{"formula": "Al3PtSr", "sg": "I4mm", "xc": "DFT (r2SCAN)", "E_form [eV atom⁻¹]": -0.73}
{"formula": "InRu2Sc", "sg": "P4/mmm", "xc": "DFT (r2SCAN)", "magnitude of CQ(Ru) [MHz]": 29.8, "frequency of the uppermost Ru NQR line [MHz]": 8.82, "indium electric field gradient (Vzz) [×10²¹ V/m²]": 5.96, "(Vxx − Vyy)/Vzz at the In site": 0.00, "magnitude of CQ(In) [MHz]": 111, "frequency of the uppermost In NQR line [MHz]": 18.5}
{"formula": "ordered Hf0.5Ti2.5N2", "sg": "C2/m", "xc": "DFT (r2SCAN)", "Hf 5d PDOS at EF (states/eV/Hf atom)": 0.25, "Ti 3d PDOS at EF (states/eV/Ti atom)": 0.87, "N 2p PDOS at EF (states/eV/N atom)": 0.076}
{"formula": "As3Cl2GeLa6", "sg": "C2/m", "xc": "r2SCAN+rVV10", "Ge 4p PDOS per atom integrated over occupied states": 3.0, "DOS-weighted average of E − EF over occupied Ge 4p states [eV]": -1.51, "As 4s PDOS per atom integrated over occupied states": 1.4, "DOS-weighted average of E − EF over occupied As 4s states [eV]": -10.61, "As 4p PDOS per atom integrated over occupied states": 3.7, "DOS-weighted average of E − EF over occupied As 4p states [eV]": -2.74}
{"formula": "CoMg2Pd9", "sg": "P4/mmm", "xc": "DFT (r2SCAN)", "atomic volume [Å³/atom]": 14.9}
{"formula": "Ag4Sn2Te5", "sg": "R-3m", "xc": "r2SCAN+rVV10", "interband ε2 at 3 eV": 15, "interband ε2 at 5 eV": 5.7}
{"formula": "BFN2Sr2", "sg": "Pnma", "xc": "DFT (r2SCAN)", "B 2p PDOS per atom integrated over occupied states": 1.6, "DOS-weighted average of E − E_VBM over occupied B 2p states [eV]": -2.91, "N 2p PDOS per atom integrated over occupied states": 4.4, "DOS-weighted average of E − E_VBM over occupied N 2p states [eV]": -2.12, "F 2p PDOS per atom integrated over occupied states": 5.8, "DOS-weighted average of E − E_VBM over occupied F 2p states [eV]": -5.10}
{"formula": "LaZnAlGe2", "sg": "P3m1", "xc": "DFT (r2SCAN)", "second-order elastic constant C11 [GPa]": 151, "second-order elastic constant C12 [GPa]": 32.2, "second-order elastic constant C13 [GPa]": 38.5, "second-order elastic constant C33 [GPa]": 139, "second-order elastic constant C44 [GPa]": 20.1, "second-order elastic constant C14 [GPa]": 10.8}
{"formula": "Ba3P3O10Cl", "sg": "Pca21", "xc": "DFT (r2SCAN)", "E_form [eV atom⁻¹]": -2.95}
{"formula": "BaS16Ti8", "sg": "P-3m1", "xc": "hybrid DFT (HSE06)", "theoretical energy band gap [eV]": 0.00}
{"formula": "Co2Hf2In5Zr2", "sg": "P2/m", "xc": "DFT (r2SCAN)", "In 5s PDOS per atom integrated over occupied states": 1.1, "DOS-weighted average of E − EF over occupied In 5s states [eV]": -5.97, "In 5p PDOS per atom integrated over occupied states": 2.2, "DOS-weighted average of E − EF over occupied In 5p states [eV]": -2.95}
{"formula": "Ni5PdPt6", "sg": "Cmmm", "xc": "hybrid DFT (HSE06)", "theoretical energy band gap [eV]": 0.00}
{"formula": "C32H26N2O4", "sg": "P-1", "xc": "r2SCAN+rVV10 shifted to the HSE06 gap", "long-wavelength limit of the optical refractive index n∞": 2.16, "electronic contribution to the dielectric constant": 4.68, "real refractive index (589 nm)": 2.05, "birefringence Δn at long wavelengths": 1.068, "birefringence Δn at 589 nm": 0.979, "photon energy at which the direct absorption coefficient reaches 1 μm⁻¹ [eV]": 1.39}
{"formula": "CdF8Tl6", "sg": "R-3", "xc": "DFT (r2SCAN)", "mean net atomic charge of Tl from Bader analysis [e]": 0.81, "mean net atomic charge of Cd from Bader analysis [e]": 1.47, "mean net atomic charge of F from Bader analysis [e]": -0.79}
{"formula": "La4IrSn2", "sg": "C2/m", "xc": "DFT (r2SCAN)", "La 5d PDOS at EF (states/eV/La atom)": 1.11, "La 4f PDOS at EF (states/eV/La atom)": 0.096, "Ir 5d PDOS at EF (states/eV/Ir atom)": 0.16, "Sn 5s PDOS at EF (states/eV/Sn atom)": 0.029, "Sn 5p PDOS at EF (states/eV/Sn atom)": 0.33}
{"formula": "Na2AgAsSe4", "sg": "I-4", "xc": "r2SCAN+rVV10", "energy above the convex hull [meV atom⁻¹]": 45, "E_coh per atom [eV atom⁻¹]": 2.97, "crystal density [g/cm^3]": 4.38}
{"formula": "AmCa2LaMn4O12", "sg": "Pm", "xc": "r2SCAN+U", "Am 6d PDOS per atom integrated over occupied states": 1.2, "DOS-weighted average of E − EF over occupied Am 6d states [eV]": -4.41, "Am 5f PDOS per atom integrated over occupied states": 6.1, "DOS-weighted average of E − EF over occupied Am 5f states [eV]": -0.96, "O 2p PDOS per atom integrated over occupied states": 5.0, "DOS-weighted average of E − EF over occupied O 2p states [eV]": -3.77}
{"formula": "Al8Fe4Ho", "sg": "I4/mmm", "xc": "DFT (r2SCAN)", "interband ε2 at 0.5 eV": 56, "interband ε2 at 0.75 eV": 37, "interband ε2 at 1 eV": 32, "interband ε2 at 1.25 eV": 28, "interband ε2 at 1.5 eV": 22, "interband ε2 at 2 eV": 17}
{"formula": "Mg2Hf2Pt3", "sg": "R-3m", "xc": "DFT (r2SCAN)", "ħω_p (intraband, unscreened) [eV]": 2.86, "minimum Drude plasma frequency over polarization directions [eV]": 2.35, "first (lowest) plasmon energy [eV]": 13.87, "LSPR quality factor −ε′/ε″ (λ = 633 nm)": 0.21, "αs (opaque sample) [%]": 45, "T_vis of a 10 nm film [%]": 29}
{"formula": "La6NPtRh2", "sg": "R3", "xc": "DFT (r2SCAN)", "CIELAB lightness L*": 72, "CIELAB red-green coordinate a*": 2, "CIELAB b* (+ yellow, − blue)": 4, "CIELAB chroma C*": 5}
{"formula": "BHf2InZr", "sg": "P4/mmm", "xc": "DFT (r2SCAN)", "second-order elastic constant C11 [GPa]": 290, "second-order elastic constant C12 [GPa]": 49.9, "second-order elastic constant C13 [GPa]": 47.4, "second-order elastic constant C33 [GPa]": 280, "second-order elastic constant C44 [GPa]": 74.5, "second-order elastic constant C66 [GPa]": 81.7}
{"formula": "C16H16N4O4", "sg": "P-1", "xc": "r2SCAN+rVV10", "theoretical direct gap Eg^dir [eV]": 2.85}
{"formula": "Bi4La3Pd3", "sg": "I-43d", "xc": "r2SCAN+rVV10", "magnitude of CQ(Pd) [MHz]": 51.7, "frequency of the uppermost Pd NQR line [MHz]": 15.5, "bismuth electric field gradient (Vzz) [×10²¹ V/m²]": -36.1, "(Vxx − Vyy)/Vzz at the Bi site": 0.00, "magnitude of CQ(Bi) [MHz]": 369, "frequency of the uppermost Bi NQR line [MHz]": 61.5}
{"formula": "CSeTi2", "sg": "P63/mmc", "xc": "DFT (r2SCAN)", "bulk elastic modulus [GPa]": 172}
{"formula": "Gd2LiO6Os", "sg": "P21/c", "xc": "DFT (r2SCAN)", "O 2p PDOS per atom integrated over occupied states": 4.9, "DOS-weighted average of E − E_VBM over occupied O 2p states [eV]": -3.51}
{"formula": "BiSnSr4", "sg": "P4/mmm", "xc": "DFT (r2SCAN)", "spectral reflectance R(λ) at 450 nm [%]": 38, "spectral reflectance R(λ) at 550 nm [%]": 32, "spectral reflectance R(λ) at 633 nm [%]": 31, "spectral reflectance R(λ) at 650 nm [%]": 30}
{"formula": "SrTiIr2Al", "sg": "I-4m2", "xc": "DFT (r2SCAN)", "N(EF) including spin-orbit coupling [per eV per atom]": 0.54}
{"formula": "MnS2", "sg": "P63mc", "xc": "r2SCAN+rVV10", "E_form [eV atom⁻¹]": -0.80, "experiment": "MnS2 (Pa-3): formation enthalpy -224 kJ/mol (298 K)"}
{"formula": "ScIrPtAl", "sg": "F-43m", "xc": "DFT (r2SCAN)", "interband ε2 at 3 eV": 9.8, "interband ε2 at 5 eV": 14}
{"formula": "PtSe3Te4Y8", "sg": "R-3m", "xc": "hybrid DFT (HSE06)", "theoretical Eg^SOC [eV]": 0.00}
{"formula": "CRe2", "sg": "P63/mmc", "xc": "DFT (r2SCAN)", "volume-normalized absorption cross section of a small nanosphere in water (400–700 nm) [μm²/μm³]": 6.8, "volume-normalized absorption cross section of a small nanosphere in water (700–1350 nm) [μm²/μm³]": 5.3}
{"formula": "HfNTiZr2", "sg": "P4/mmm", "xc": "DFT (r2SCAN)", "mean net atomic charge of Hf from Bader analysis [e]": 0.44, "mean net atomic charge of Zr from Bader analysis [e]": 0.79, "mean net atomic charge of Ti from Bader analysis [e]": 0.09, "mean net atomic charge of N from Bader analysis [e]": -2.10}